Calculated properties

Zr2MoCN2 [P3m1, #156] by PET-MAD-S 1.6 (machine-learned potential) -> shear modulus (Hill average) 121.1 GPa, Young's modulus (Hill average) 312.0 GPa, elastic constant C11 409.7 GPa, elastic constant C12 175.9 GPa, elastic constant C13 161.4 GPa, elastic constant C33 392.1 GPa
ScPb2SbO6 [P4/mmm, #123] by MACE-MPA-0 (machine-learned potential) -> shear modulus (Hill average) 79.20 GPa, Young's modulus (Hill average) 200.4 GPa, elastic constant C11 242.4 GPa, elastic constant C12 97.73 GPa, elastic constant C13 86.62 GPa, elastic constant C33 253.8 GPa
Cs2SiBrI5 [I4mm] by PET-OMAD-S (machine-learned potential) -> shear modulus (Hill average) 6.09 GPa, Young's modulus (Hill average) 15.31 GPa, elastic constant C11 20.38 GPa, elastic constant C12 3.42 GPa, elastic constant C13 7.67 GPa, elastic constant C33 16.24 GPa
In4PAs3 [P3m1, #156] by DFT (PBE) (remark: doubtful) -> shear modulus (Hill average) 22.69 GPa, Young's modulus (Hill average) 59.22 GPa, elastic constant C11 80.98 GPa, elastic constant C12 42.77 GPa, elastic constant C13 26.32 GPa, elastic constant C33 102.6 GPa
L12 TiPd3 by MACE-MPA-0 (machine-learned potential) -> shear modulus (Hill average) 96.34 GPa, Young's modulus (Hill average) 247.9 GPa, elastic constant C11 296.1 GPa, elastic constant C12 142.5 GPa, elastic constant C44 112.1 GPa, Poisson's ratio (Hill average) 0.287
In2GaSb3 [P-3m1, #164] by MACE-MPA-0 (machine-learned potential) -> shear modulus (Hill average) 18.28 GPa, Young's modulus (Hill average) 48.55 GPa, elastic constant C11 70.91 GPa, elastic constant C12 28.89 GPa, elastic constant C13 40.87 GPa, elastic constant C33 59.63 GPa
PbSiGe2 [P-4m2, #115] by PET-OMAD-S (machine-learned potential) -> shear modulus (Hill average) 24.47 GPa, Young's modulus (Hill average) 63.85 GPa, elastic constant C11 90.36 GPa, elastic constant C12 35.82 GPa, elastic constant C13 39.70 GPa, elastic constant C33 79.61 GPa
TaNb2WGe4 [R3m, #160] by PET-OMAD-S (machine-learned potential) -> shear modulus (Hill average) 37.15 GPa, Young's modulus (Hill average) 102.7 GPa, elastic constant C11 193.6 GPa, elastic constant C12 104.7 GPa, elastic constant C13 136.9 GPa, elastic constant C33 157.7 GPa